Simulation summary

## Ti₄Sr₅BaO₁₄ [Cmmm]
DFT-r2SCAN results
hole mass (harmonic mean over directions): 1.345 m_e
energy of mixing from Sr3Ti2O7 and Ba3Ti2O7 in the I4/mmm structure: 2.643 meV/atom